Simulation summary

crystal	symmetry	case	theory	remark	result
Mg2C3	C2/m	(010) surface plane	G0W0 from r2SCAN, with the vacuum from r2SCAN	-	ionisation energy by G0W0 5.00 eV; electron affinity by G0W0 2.21 eV
BaCu2O2	I41/amd	-	r2SCAN	-	formation energy -1.50 eV per atom
HfSe2Br2	C2/m	(001) surface plane	the study of adsorption in HSE06+D4 (starting from r2SCAN+rVV10's structures)	-	adsorption energy of H by HSE06+D4 0.97 eV
AgAu5	C2/m	-	r2SCAN	-	density 17.29 g/cm³; energy above competing phases 1 meV/atom; cohesive energy 3.37 eV/atom; states at Fermi level 0.26 per eV per atom
AgCdInPo3	Cm	-	r2SCAN+rVV10	with spin-orbit coupling	energy above competing phases 62 meV/atom
Mg8Hg4CdZn3S16	I-4m2	-	r2SCANh	-	volume 22.9 Å³ per atom
CaGe2O5	P-1	-	DD-r2SCANH with spin-orbit coupling	-	calculated band gap 6.12 eV
Tb2Ir2Hg	C2/c	(11-1) surface plane	PBEsol	-	surface energy 1.37 J/m²
La2PbTe	R-3m	-	r2SCAN+rVV10	-	magnetic moment 0.00 μB per atom
Y2InGaGe	Pmc21	(012) surface	r2SCAN	-	surface energy 1.14 J/m²
Sc3Te2Se2	C2/m	(001) surface plane	BEEF-vdW, on RPBE's structures	-	adsorption energy of O by BEEF-vdW -1.46 eV
Ga2GeO5	Pnnm	-	r2SCAN	-	binding energy of a hydrogen-like donor 74.8 meV; orbital radius of a hydrogen-like donor 11.2 Å; static permittivity that screens a point charge 8.6
InAsTe3	R3m	-	r2SCAN+rVV10	-	formation energy -0.16 eV per atom
Cu16Ga15AlTe16S16	P1	-	r2SCANh	-	formation energy -0.55 eV per atom
Sc2SnO	P63/mmc	-	r2SCAN+rVV10	-	density 5.65 g/cm³; energy above competing phases 194 meV/atom; cohesive energy 5.57 eV/atom; states at Fermi level 0.43 per eV per atom
Ra5Ga6O14	Cmc21	-	r2SCAN	-	electronic permittivity by r2SCAN 3.49